Calculated properties

4H-SiC, pair made of a substitutional O impurity at the C site and C on the Si site, 4H polytype, charge +1, spin 1/2, on the hexagonal site of C and the quasi-cubic site of Si, about Cs symmetry, nucleus: Si with 4 C at 1.87 to 1.93 Å, 3.04 Å from the atom with the most spin, mean of 2 alike by DD-PBE0 on HSE06 geometries (remark: the isotropic part lacks core polarization) -> isotropic ²⁹Si hyperfine coupling a -15.1 MHz, axial ²⁹Si hyperfine coupling b (A∥ = a + 2b) -2.19 MHz